DFT results

According to r²SCAN, an added Sn atom in a-Al₂O₃ (net charge +1, Fermi energy at midgap, cell average over ground-state sites) (remark: not checked against measurements; a learned potential made the glass) has a formation energy in the Sn-rich limit (bulk Sn reference) of 2.44 eV and an insertion energy relative to an isolated Sn atom of -0.69 eV.
At the B2GP-PLYP-D3(BJ)//ωB97X-D3(BJ) level, the gas-phase dissociative electron attachment e⁻ + HfI3 → HfI2 + I⁻ (remark: not checked against measurements) shows a 0 K thermochemical limit for the reaction of 0.90 eV.
According to B2GP-PLYP-D3(BJ)//ωB97X-D3(BJ), the fragmentation of gaseous RhCl(NH₂) into RhCl and NH₂⁻ upon electron capture (remark: not checked against measurements; a ground state's spin is unsure) has a 0 K thermochemical limit for the reaction of 1.80 eV.
According to r²SCAN+rVV10, Y-doped Pbcn HfO₂ (6.25 cat.% Y) with compensating O vacancies on 1.56% of O sites (zero pressure, one Hf₃₀Y₂O₆₃ SQS) has a minimum pseudocubic lattice parameter of 4.957 angstrom, an intermediate pseudo-cubic cell parameter of 5.201 angstrom and a longest edge of the pseudocubic cell of 5.650 angstrom.
At the optB88-vdW//r²SCAN+rVV10 level, tetraisopropoxohafnium adsorbed on a full inhibitor layer of bis(dimethylamino)dimethylsilane (bound by SiMe2(NMe2)2 → SiC4H12N* + C2H6N*; 1.3 per nm²) on bare W(110) (1.48 nm² cell) (remark: not checked against measurements) shows an adsorption energy for molecular (undissociated) adsorption, negative if favorable of -1.21 eV.
At the r²SCAN level, w-GaN:Sc with Sc at 8.33% of cation sites ((0001) film, εxx = εyy = +3%, single SQS cell (Ga₄₄Sc₄N₄₈), single ferroelectric domain) (remark: not checked against measurements) shows an e33 of 1.44 C/m2, an e31 of -0.17 C/m2, an e15 of -0.11 C/m2 and a thin-film piezoelectric stress constant e31,f (clamped) of -0.62 C/m2.
According to r²SCAN, the 48 Ga atoms in amorphous indium gallium zinc oxide with an atomic ratio of In:Ga:Zn = 1:4:1 (defect-free quenched configuration #2) (remark: not checked against measurements; a learned potential made the glass) has a width (standard deviation) of the distribution of initial-state 1s shifts over gallium atoms of 0.27 eV, a most negative deviation of the initial-state gallium 1s binding energy from its mean of -0.65 eV and an initial-state EB,max − ⟨EB⟩ for the Ga 1s level of these atoms of 0.55 eV.
At the r²SCAN level, the (50-52) TB in WC (WC type) (remark: not checked against measurements) shows a work of separation into two free surfaces of 4.35 J/m^2.